Calculated properties

When InMe3 adsorbed on amorphous SiO2 with 2.1 OSiMe3 and 2.1 OH per nm² (associative (non-dissociative) adsorption at 0.69 nm⁻²) is calculated with r2SCAN+rVV10 (remark: not checked against measurements; distant slab atoms move, so it may depend on the cell's size; one small patch, and a learned potential made the glass; the surface is metastable, as it has a lower form), the E$_{ad}$ (negative values indicate attraction to the surface) is -0.87 eV.
When a 5-layer stack of WS2 in AbA CaC AbA CaC AcA stacking (stacking sequence read from the bottom up, capital letters denote anions) is calculated with DFT-LDA (remark: not checked against measurements), the interlayer gap d between layers 1 and 2 from the bottom, measured between facing atomic planes is 2.939 Å, the interlayer gap d between layers 2 and 3 from the bottom, measured between facing atomic planes is 2.942 Å, the interlayer gap d between layers 3 and 4 from the bottom, measured between facing atomic planes is 2.942 Å and the interlayer gap d between layers 4 and 5 from the bottom, measured between facing atomic planes is 2.949 Å.
When a single Ag adatom on 4H-SiC(0001), with one H on each top Si atom (unreacted with the surface) is calculated with HSE06+D3(BJ)//r2SCAN+rVV10 (remark: the same calculation in r2SCAN+rVV10 missed its lab check), the energy released on adsorbing a free atom from vacuum (positive if exothermic) is 0.39 eV.
We ran r2SCAN+rVV10//rev-vdW-DF2 on NO* on Mo(111) (remark: the same calculation in rev-vdW-DF2 missed its lab check) and found that its adsorption energy, with more negative values meaning stronger binding is -3.61 eV and its formation energy referenced to gas-phase NH$_{3}$, H$_{2}$O and H$_{2}$ is 0.85 eV.
We ran r2SCAN meta-GGA on an O atom (neighbours Ga at 1.83 Å (which has 4 O), Ga at 1.93 Å (4 O), In at 2.20 Å (5 O); 3.68 Å from the defect) at interstitial H (charge -1; as H on metal; nearest metals Ga at 1.8 Å, In at 1.8 Å, Zn at 2.5 Å, In at 2.8 Å and Ga at 2.8 Å) in amorphous In-Ga-Zn oxide (In:Ga:Zn = 4:2:3) (remark: such values missed their lab check; a learned potential made the glass; usually not the lowest form at this charge) and found that its ¹⁷O quadrupole coupling constant (C_Q) is 5.15 MHz and its quadrupole asymmetry parameter η is 0.41.
When substitutional copper (CuSi) in diamond cubic silicon (charge +1, spin 1, about C3v symmetry, nucleus: Si with 4 Si at 2.35 to 2.36 Å, 3.85 Å from the atom with the most spin, mean of 6 alike) is calculated with DD-PBE0 on HSE06 geometries (remark: the ground state is unsure; the isotropic part lacks core polarization), the ²⁹Si isotropic hf coupling (A$_{xx}$ + A$_{yy}$ + A$_{zz}$)/3 is -2.89 MHz and the anisotropic part b of the silicon-29 hyperfine interaction (where A∥ = a + 2b) is -2.15 MHz.
When cyclic CH$_{2}$CH$_{2}$CH$_{2}$CHCH adsorbed on Al-terminated RuAl(100) is calculated with r2SCAN+rVV10//rev-vdW-DF2 (remark: the same calculation in rev-vdW-DF2 missed its lab check), the adsorption energy, with more negative values meaning stronger binding is -0.89 eV and the formation energy referenced to gas-phase CH$_{4}$ and H$_{2}$ is 4.53 eV.
We ran GGA-PBEsol on P21/c-phase ZrO$_{2}$ with 6.25% of cation sites Al, 6.25% of cation sites Y and 3.12% of O sites vacant to compensate charge (fully relaxed, single Zr$_{28}$Al$_{2}$Y$_{2}$O$_{62}$ SQS) (remark: not checked against measurements; a more distorted form of the stress-free polar phase is lower) and found that its ΔE relative to the polar Pca2_1 phase is -53.4 meV per formula unit.
When the reaction Zr(OCH3)2* + F* + CH3OH(g) → Zr(OCH3)3* + HF(g) at a top Zr atom (originally bonded to already come out onto the surface, 6.4 Å from its site, and has 6 F) on m-ZrO$_{2}$($\bar{1}$11) fluorinated to 18.0 F per nm² (restructured surface, 1.33 nm² supercell) is calculated with RPBE//r2SCAN+rVV10 (remark: not checked against measurements; includes a rearrangement of the surface; the surface has many rebuilt forms, and lower ones may exist; the surface is metastable, as it has a lower form), the ΔE of ligand uptake is 0.50 eV.
We ran HSE06 on r2SCAN+rVV10 geometries on wurtzite GaN containing 8.33 at.% lanthanum relative to total cations (film orientation (0001), biaxial strain 0%, one Ga$_{44}$La$_{4}$N$_{48}$ SQS, switching path: uniform, via layered hexagonal) and found that its calculated bandgap (at the transition state) is 2.79 eV.
We ran LAK on r2SCAN geometries on an In atom (bonded to 6 O; 2.91 Å from the defect) at interstitial H (charge +1; as a hydroxyl; nearest metals In at 2.3 Å, Zn at 2.5 Å, In at 2.6 Å, In at 2.6 Å and In at 2.9 Å) in amorphous In-Zn-O with In:Zn = 1:1 (remark: such values missed their lab check, which had only other elements; a learned potential made the glass) and found that its ¹¹⁵In quadrupolar coupling constant C_Q is 190 MHz.
We ran LAK on α-titanium aluminum carbide 312 (remark: not checked against measurements) and found that its ballistic-limit conductance per cross-sectional area, current crossing the (0001) plane is 0.168 ×10¹⁵ S/m², its ballistic-limit conductance per cross-sectional area, current crossing the (10$\bar{1}$0) plane is 0.449 ×10¹⁵ S/m², its ballistic-limit conductance per cross-sectional area, current crossing the (11$\bar{2}$0) plane is 0.435 ×10¹⁵ S/m², its ballistic-limit conductance per cross-sectional area, current crossing the (10$\bar{1}$1) plane is 0.446 ×10¹⁵ S/m² and its direction-averaged specific Sharvin conductance is 0.371 ×10¹⁵ S/m².
We ran RPBE on rev-vdW-DF2 geometries on single Al atom on freestanding 1H-NbS$_{2}$ monolayer with one S vacancy in the top S layer (remark: the same calculation in r2SCAN+rVV10 missed its lab check) and found that its E$_{b}$ at the lowest-energy site, relative to the free atom (positive = bound) is 3.10 eV, its E$_{TS}$ − E$_{free}$ atom for penetration through the sheet is -1.05 eV, its energy of the most strongly bound site measured from the adatom state on the pristine sheet is 0.19 eV and its energy difference between the penetration transition state and an adatom on the pristine sheet, positive if the transition state is higher is 2.24 eV.
When CHCO* → CH* + CO* on Ir(111) is calculated with rev-vdW-DF2, the C···C distance in the TS, breaking bond is 1.66 Å, the imaginary frequency of the transition state (magnitude, rigid slab) is 428 1/cm, the net Bader charge of the adsorbate at the transition state is -0.37 e and the ΔZPE‡ (forward) is -0.07 eV.
When a Ga atom (with a share of the trapped electrons; neighbours O at 1.88, 1.98 and 2.04 Å; nearest metal Ga at 2.63 Å; 1.52 Å from the defect) at an O vacancy (charge 0; the missing O was bonded to 3 Ga; nearest metals Ga at 1.5 Å, Ga at 1.6 Å, Ga at 2.5 Å, Ga at 3.3 Å and Ga at 3.3 Å) in amorphous Ga$_{2}$O$_{3}$ is calculated with LAK ΔSCF on r2SCAN geometries (remark: not checked against measurements; a learned potential made the glass), the Ga 2p core-level binding energy shift relative to the Ga average in the defect-free film is -0.43 eV.
We ran r2SCAN+rVV10 on a surface Ru atom (bonded to 9 Ru, and to Cl of the adsorbate; level with the adsorbate-free surface's top heavy atom; one of 9 alike) beside reacted PCl3 (split into P (on Ru) and 3 × Cl (on Ru)) on clean (0001) surface of ruthenium (coverage = 0.99/nm2) (remark: other products may be lower) and found that its shortest Ru–Ru bond length is 2.57 Å, its longest Ru–Ru bond is 2.73 Å and its d(Ru–Cl_ads) is 2.49 Å.